InGa$_5$P$_5$As (space group No. 156), under uniaxial strain of -1% in the [0001] direction by GGA-PBE → calculated smallest direct gap 0.793 eV
TbCo4P2 (space group P42/mnm) by GGA-PBE → lattice constant a 7.075 Å, lattice constant c 3.545 Å
cesium sodium scandium iodide Cs$_2$NaScI$_6$ (space group No. 225) by GGA-PBEsol → mean electronic relative permittivity 4.045, long-wavelength refractive index (mean over directions) 2.011, birefringence (extraordinary less ordinary index) 0.000
zinc-blende ZnO by GGA-PBEsol → shear modulus (Hill average) 38.79 GPa, Young's modulus (Hill average) 107.0 GPa, elastic constant C11 171.9 GPa, elastic constant C12 134.4 GPa, elastic constant C44 62.79 GPa [expt.: ZnO (P63mc): Young's modulus 129 GPa (approximate, value used for microwire); ZnO (wurtzite, P63mc): shear modulus 44 GPa (ceramic)]
ordered WS$_{1.5}$Se$_{0.5}$ (space group No. 8), (100)-plane biaxial strain: -2% by PET-OMAD-S+D3(BJ) (machine-learned potential) → volume 16.5 Å³ per atom
ordered BaZr$_{0.5}$Ti$_{0.5}$O$_3$ (space group No. 225), under uniaxial strain of -0.5% in the [001] direction by GGA-PBEsol → volume 13.5 Å³ per atom
arsenic, sheet by r²SCAN → ionization potential 4.97 eV
HfZrGe4Si2O16 (space group C2/m), -1.5% biaxial strain in the (001) plane by HSE06@PBE → calculated smallest direct gap 3.773 eV
Ti-W-Ir-Cu compound Ti$_3$WIrCu$_5$ (space group No. 38), at 6 GPa by r²SCAN → volume 13.3 Å³ per atom
niobium tungsten silicide NbWSi$_4$ (space group No. 12), (001)-plane biaxial strain: -1% by r²SCAN → density of states within about 0.2 eV of the Fermi level 0.248 states/eV per atom, energy relative to the unstrained cell 4.141 meV/atom, mean in-plane stress, positive in tension -4.633 GPa
hafnium titanium tantalum nitride HfTiTaN$_3$ (space group No. 156) by PET-MAD-S 1.6 (machine-learned potential) → lowest optical phonon at the zone centre (negative if imaginary) 95.14 cm⁻¹
MnP-type platinum monosilicide by r²SCAN → bulk modulus 190 GPa
ScCu6Al6 (space group Immm) by GGA-PBE → density 5.255 g/cm³, mean distance to the nearest neighbour 2.576 Å, lattice constant a 5.054 Å, lattice constant b 8.513 Å, lattice constant c 8.637 Å, mean distance from the Sc site to its 20 nearest neighbours 3.150 Å
tantalum tin selenide TaSn$_3$Se$_8$ (space group No. 10), (010)-plane biaxial strain: -0.5% by r²SCAN+D3(BJ) → volume 25.6 Å³ per atom
MgB$_2$ZrO$_6$ (space group No. 148), (0001)-plane biaxial strain: -1.5% by PET-OMat-S (machine-learned potential) → volume 10.0 Å³ per atom
ordered Mn$_3$Al$_{0.5}$Ga$_{0.5}$C (space group No. 225), under uniaxial strain of -0.8% in the [111] direction by GGA-PBE (remark: doubtful) → density of states within about 0.2 eV of the Fermi level 0.710 states/eV per atom